Simulation summary

At the Meep, on r2SCAN+rVV10 level, Ga2SnBi2 intermetallic (space group I4/mmm) shows a wire-grid extinction ratio at 248 nm of 18.3 dB and a wire-grid transmittance at 248 nm of 58 %. According to an index that was given by hand, Ni3AlO6 (nickel aluminum oxide) (space group R3) (gap: HSE06, wavelength: 248, period: 100, width: 30, height: 150) (remark: with an index that was given by hand) has a wire-grid extinction ratio at 248 nm of 16.4 dB, a wire-grid transmittance at 248 nm of 45 %, a film's refractive index n at 248 nm of 1.74 and a film's extinction coefficient k at 248 nm of 1.21.